First-principles data

[MACE-MPA-0 (machine-learned potential)] Na2BaO2 (space group P-3m1, no. 164) (remark: without LO-TO splitting): highest zone-center phonon frequency = 353 cm-1
[N12] MgAl2Te4 (space group I-4, no. 82): elastic Debye temperature = 198.0 K
[DFT (r2SCAN)] AgCuCdSnSe4 (space group I-4, no. 82): formation energy = -0.4 eV/atom
[PET-OMat-S (machine-learned potential)] rocksalt cadmium(II) selenide, biaxially strained by +2% in the (001) plane (remark: without LO-TO splitting): highest zone-center phonon frequency = 104 cm-1; vs measured: unstrained CdSe (wurtzite, P63mc): zone-centre TO phonon = 21 meV (300 K, E1)
[DFT (LDA)] Li4SrSb2 (space group R-3m, no. 166): calculated band gap = 0.5 eV
[DFT (r2SCAN)] Mo4Rh (space group R-3m, no. 166): phonon-limited resistivity at 300 K = 38 μΩ cm
[PET-MAD-S 1.6 (machine-learned potential)] CSi2 (space group P2/m, no. 10): volume = 13 Å³/atom
[HISS] AgGaSe2 (space group P-4m2): calculated band gap = 1.4 eV; vs measured: AgGaSe2 (chalcopyrite, I-42d): band gap = 1.8 eV (298 K, direct)